Calculated properties

| Compound | Symmetry | Case | Method | Remark | Result | experiment |
|---|---|---|---|---|---|---|
| MnPS3 | C2/m, No. 12 | - | rev-vdW-DF2 | - | volume 19.9 Å³ per atom | - |
| wurtzite CdO | - | - | hybrid DFT (HSE06) | - | theoretical band gap 1.12 eV | CdO (Fm-3m): optical gap 2.1 eV (mostly optical data, may exceed electronic gap) |
| Fe2Ni | Cmcm, No. 63 | - | DFT-PBEsol | - | density of states within about 0.4 eV of the Fermi level 0.868 states/eV per atom; spin polarisation near the Fermi level -46.75 %; largest spin moment on one atom 2.708 μB | - |
| Ni8GeSi7 | Cm | -1.6% biaxial strain in the (001) plane | DFT-PBEsol | doubtful | energy relative to the unstrained cell 5.511 meV/atom | - |